Simulation summary

Calculations on L12 Ir3Ta (P = 2 GPa) with HSE12 (remark: without LO-TO splitting) yield a top zone-centre optical mode of 195 cm^-1.
Calculations on PbZr3Ba4O12 (space group Im-3m) (-0.8% strain applied along the [111] axis) with DFT (PBEsol) yield a frequency of the lowest Γ-point optical mode (negative values denote imaginary frequencies) of -47.27 cm^-1.
With DFT (r2SCAN), we obtain for SiGe (space group P-4m2) a cell parameter a of 3.924 Å, a lattice constant c of 11.10 Å, a density ρ of 3.914 g/cm3 and an average nearest-neighbor distance of 2.391 Å.
Calculations on Au4Zr (space group I4/m) with PET-OMat-S (machine-learned potential) yield a frequency of the lowest Γ-point optical mode (negative values denote imaginary frequencies) of 72.16 cm^-1.
Calculations on zinc cyanamide (ZnCN2) (space group R-3m) with RPA@r2SCAN yield a heat of formation of -0.01 eV/atom.
Calculations on CsVBr6 (space group C2/m) with DD-r2SCANH yield a theoretical Eg of 1.46 eV.
With DFT (PBEsol), we obtain for RuNbWV (space group F-43m) (fixed VWMoRu cell) (remark: doubtful) a Fermi velocity averaged over the Fermi surface of 2.903 10⁵ m/s.
With HISS, we obtain for Ge3Si6C (space group Cm) a theoretical Eg of 0.87 eV.
With r2SCAN+SOC, we obtain for Ba2MgWO6 (space group Fm-3m) (on the lattice of Ba2CdWO6) a theoretical Eg^dir of 3.255 eV.
Calculations on EuNiGe3 (space group I4mm) with DFT (r2SCAN) (remark: without LO-TO splitting) yield a top zone-centre optical mode of 253 cm^-1.
With hybrid DFT (HSE06), we obtain for Bi2CsF7 (space group Cmmm) (+0.75% strain applied along the [001] axis) a theoretical Eg of 4.84 eV.
Calculations on In3Zr5 (space group Cmmm) with hybrid DFT (HSE06) yield a frequency of the lowest Γ-point optical mode (negative values denote imaginary frequencies) of 39.56 cm^-1.
With Stillinger-Weber (force field), we obtain for CdZnSe2 (space group Cm) a cell volume per atom of 25.1 Å^3/atom.
With DFT (LDA), we obtain for Au3CaSi (space group I4mm) a cell volume per atom of 19.2 Å^3/atom.
With DFT (PBEsol), we obtain for Cd2PAt (space group I-42d) an electron effective mass of 0.06 m₀.
With DD-RSH-CAM, we obtain for C (space group Fd-3m) (-1% uniaxial strain along [110]) a theoretical Eg^dir of 7.478 eV. Experimentally, unstrained C (diamond, Fd-3m) has a smallest direct gap of 7.02 eV (single crystal, 295 K, reflectance).
With hybrid DFT (HSE06), we obtain for Hg2Cd4S3TeSe2 (space group Cm) ((001)-plane biaxial strain: -3.6%, cell clamped out of plane) a theoretical Eg^dir of 0.752 eV.
With PET-OMat-S (machine-learned potential), we obtain for AlFeRuHf (space group F-43m) a K0 of 171 GPa.
With DFT (PBEsol), we obtain for Ru2GeSn (space group P4/mmm) a heat of formation of -0.18 eV/atom.
Calculations on wurtzite CdS (space group P63mc) (+1% biaxial strain in the (11-20) plane) with PBEsol on HSE06 bands + SOC yield an electron mobility averaged over all directions at 300 K of 386.2 cm² V⁻¹ s⁻¹, a directionally averaged electron mobility in the plane of the applied strain at T = 300 K of 388.5 cm² V⁻¹ s⁻¹, an electron drift mobility at 300 K, perpendicular to the strain plane of 381.7 cm² V⁻¹ s⁻¹, an orientation-averaged mobility of holes at 300 K of 30.67 cm² V⁻¹ s⁻¹, an average μh in the strain plane at 300 K of 19.20 cm² V⁻¹ s⁻¹ and a hole mobility μh normal to the plane of strain at 300 K of 53.61 cm² V⁻¹ s⁻¹. When CdS (P63mc) is measured, the electron mobility is 350 cm²/(V s) (300 K, undoped). When unstrained CdS (hexagonal, P63mc) is measured, the hole mobility is 50 cm²/(V s) (300 K, highest reported).
Calculations on Fe5Ni (space group P2/m) with DFT (PBEsol) (remark: doubtful) yield a density of states within about 0.2 eV of the Fermi energy of 1.292 states/eV per atom, a near-EF spin polarization of 9.90 %, a GH of 138.3 GPa, a VRH Young's modulus of 341.6 GPa, a largest local spin magnetic moment μ_spin of 1.969 μB and a Poisson's ratio (Voigt–Reuss–Hill average) of 0.235.
With DFT (PBEsol), we obtain for Al3Rh (space group Cmcm) a density of states within about 0.2 eV of the Fermi energy of 0.369 states/eV per atom, a GH of 62.12 GPa, a VRH Young's modulus of 162.1 GPa, a Poisson's ratio (Voigt–Reuss–Hill average) of 0.305, a longitudinal acoustic velocity (polycrystalline average) of 6.467 km s⁻¹ and a transverse sound velocity vt of the polycrystalline aggregate of 3.428 km s⁻¹.
With DFT (r2SCAN), we obtain for LiSbO2 (space group C2/c) a cell volume per atom of 16.0 Å^3/atom.
With DFT (PBEsol), we obtain for In5GaSb6 (space group P3m1) (remark: without LO-TO splitting) a top zone-centre optical mode of 198 cm^-1.